{"formula": "HgCd2", "sg": "I4/mmm", "xc": "the Boltzmann equation for a metal (on r²SCAN's electron-phonon coupling, with PBEsol's spin-orbit correction)", "mean free path of electrons at 300 K in r2SCAN, with any correction for spin-orbit coupling [nm]": 7.7, "phonon-limited resistivity at 300 K in r2SCAN, with any correction for spin-orbit coupling [μΩ cm]": 15.59, "resistivity at 300 K of a square wire 8 nm wide in r2SCAN, with any correction for spin-orbit coupling [μΩ cm]": 25.4, "Drude lifetime of the electrons at 300 K in r2SCAN, with any correction for spin-orbit coupling [fs]": 5.5, "ratio of the highest to the lowest resistivity by direction in r2SCAN, with any correction for spin-orbit coupling": 1.09, "phonon-limited resistivity at 300 K along the best direction in r2SCAN, with any correction for spin-orbit coupling [μΩ cm]": 14.78}
{"formula": "delta-Pd2Al3", "sg": "P-3m1", "xc": "phonons alone in r²SCAN, at 300 K", "mean free path of electrons at 300 K in r2SCAN, with any correction for spin-orbit coupling [nm]": 25.5, "phonon-limited resistivity at 300 K in r2SCAN, with any correction for spin-orbit coupling [μΩ cm]": 6.26}
{"formula": "La3P2S", "sg": "Immm, No. 71", "xc": "phonons alone in r²SCAN, at 300 K", "mean free path of electrons at 300 K in r2SCAN, with any correction for spin-orbit coupling [nm]": 12.5, "phonon-limited resistivity at 300 K in r2SCAN, with any correction for spin-orbit coupling [μΩ cm]": 19.81}
{"formula": "Nb3Sc2Si3", "sg": "Amm2, No. 38", "xc": "phonons alone in r²SCAN, at 300 K", "mean free path of electrons at 300 K in r2SCAN, with any correction for spin-orbit coupling [nm]": 5.8, "phonon-limited resistivity at 300 K in r2SCAN, with any correction for spin-orbit coupling [μΩ cm]": 71.19}
{"formula": "CSiTi2", "sg": "P63/mmc, No. 194", "xc": "phonons alone in r²SCAN, at 300 K", "mean free path of electrons at 300 K in r2SCAN, with any correction for spin-orbit coupling [nm]": 7.8, "phonon-limited resistivity at 300 K [μΩ cm]": 17.62}
{"formula": "Zr6C5", "sg": "C2/m", "xc": "phonons alone in r²SCAN, at 300 K", "mean free path of electrons at 300 K in r2SCAN, with any correction for spin-orbit coupling [nm]": 11.2, "phonon-limited resistivity at 300 K [μΩ cm]": 20.39}
{"formula": "niobium tin carbide MAX phase", "sg": "P63/mmc, No. 194", "xc": "the Boltzmann equation for a metal (on r²SCAN's electron-phonon coupling, with PBEsol's spin-orbit correction)", "mean free path of electrons at 300 K in r2SCAN, with any correction for spin-orbit coupling [nm]": 6.8, "phonon-limited resistivity at 300 K [μΩ cm]": 18.06, "resistivity at 300 K of a square wire 8 nm wide in r2SCAN, with any correction for spin-orbit coupling [μΩ cm]": 23.7, "Drude lifetime of the electrons at 300 K in r2SCAN, with any correction for spin-orbit coupling [fs]": 9.2, "ratio of the highest to the lowest resistivity by direction in r2SCAN, with any correction for spin-orbit coupling": 2.24, "phonon-limited resistivity at 300 K along the best direction in r2SCAN, with any correction for spin-orbit coupling [μΩ cm]": 14.73, "experiment": "resistivity = 57.7 μΩ cm (211 MAX phase, 300 K)"}
{"formula": "Nd2Ni2Rh", "sg": "Cmce", "xc": "phonons alone in r²SCAN, at 300 K", "mean free path of electrons at 300 K in r2SCAN, with any correction for spin-orbit coupling [nm]": 3.9, "phonon-limited resistivity at 300 K in r2SCAN, with any correction for spin-orbit coupling [μΩ cm]": 59.73}
{"formula": "Au4Mg2Sr", "sg": "I4/mmm, No. 139", "xc": "the Boltzmann equation for a metal (on r²SCAN's electron-phonon coupling, with PBEsol's spin-orbit correction)", "mean free path of electrons at 300 K in r2SCAN, with any correction for spin-orbit coupling [nm]": 16.9, "phonon-limited resistivity at 300 K in r2SCAN, with any correction for spin-orbit coupling [μΩ cm]": 13.03, "resistivity at 300 K of a square wire 8 nm wide in r2SCAN, with any correction for spin-orbit coupling [μΩ cm]": 33.3, "Drude lifetime of the electrons at 300 K in r2SCAN, with any correction for spin-orbit coupling [fs]": 16.9, "ratio of the highest to the lowest resistivity by direction": 1.50, "phonon-limited resistivity at 300 K along the best direction [μΩ cm]": 11.58}
{"formula": "HfLiPd", "sg": "P4/nmm, No. 129", "xc": "the Boltzmann equation for a metal (on r²SCAN's electron-phonon coupling, with PBEsol's spin-orbit correction)", "mean free path of electrons at 300 K in r2SCAN, with any correction for spin-orbit coupling [nm]": 11.9, "phonon-limited resistivity at 300 K [μΩ cm]": 19.72, "resistivity at 300 K of a square wire 8 nm wide in r2SCAN, with any correction for spin-orbit coupling [μΩ cm]": 37.6, "Drude lifetime of the electrons at 300 K in r2SCAN, with any correction for spin-orbit coupling [fs]": 19.9, "ratio of the highest to the lowest resistivity by direction in r2SCAN, with any correction for spin-orbit coupling": 1.34, "phonon-limited resistivity at 300 K along the best direction in r2SCAN, with any correction for spin-orbit coupling [μΩ cm]": 18.05}
{"formula": "Sc5Se6", "sg": "C2/m, No. 12", "xc": "phonons alone in r²SCAN, at 300 K", "mean free path of electrons at 300 K in r2SCAN, with any correction for spin-orbit coupling [nm]": 4.9, "phonon-limited resistivity at 300 K [μΩ cm]": 36.50}
{"formula": "Cu8Si", "sg": "I4/mmm, No. 139", "xc": "phonons alone in r²SCAN, at 300 K", "mean free path of electrons at 300 K in r2SCAN, with any correction for spin-orbit coupling [nm]": 18.0, "phonon-limited resistivity at 300 K in r2SCAN, with any correction for spin-orbit coupling [μΩ cm]": 4.95}